First-principles data

According to r2SCAN+rVV10, the reaction CCTBA → Co2(CO)5(C6H10)* + CO* (CCTBA = dicobalt hexacarbonyl tert-butylacetylene) at a full inhibitor layer of butanethiol (bound by BuSH → C4H9S* + ½ H2; 5.7 per nm²) on pristine Ru(0001) (supercell area of 1.57 nm²) (remark: not checked against measurements; a surface atom is drawn up, over an unknown barrier; from a constrained structure, not a true saddle; the inhibitors move aside, over an unknown barrier) has an apparent activation energy relative to the separated reactants of 4.88 eV, a barrier height measured from the adsorbed state of 5.55 eV and an increase in TS energy caused by the inhibitor, relative to the uninhibited surface, each at its best site of 11.77 eV.
At the optB88-vdW//r2SCAN+rVV10 level, the reaction O-H* + SiH3Cl → O-SiH3* + HCl on amorphous HfO$_{2}$ with 6.7 OH/nm² (supercell area of 1.19 nm²) (remark: not checked against measurements; one patch of a glass that a learned potential made; other bonds change too) shows a ΔE, separated reactants → adsorbed products of -0.49 eV, an overall energy change of reaction from isolated reactants to isolated products of -0.14 eV and an E$_{des}$ of the gaseous product of 0.36 eV.